Zr3Lu/Al2O3 gate stack by r2SCAN with HSE06 band edges (remark: a learned potential made the glass; doubtful) => hole Schottky barrier 4.662 eV
Pmc21 AlGaN2(110) [wurtzite (10-10)] on Fdd2 Ba3P4(010) by r2SCAN+rVV10 with HSE06 band edges => VBM of AlGaN2 relative to Ba3P4 -1.34 eV, CBM of AlGaN2 relative to Ba3P4 1.98 eV
AlAs(001)–Ni2In3 interface by r2SCAN => interface energy E_int 1.01 J/m^2
CrB(010) [Cmcm]/Ta2O5(100) [C2/c] stack by r2SCAN+rVV10 => minimum interfacial distance 1.84 angstrom, interface dipole Δ -1.62 eV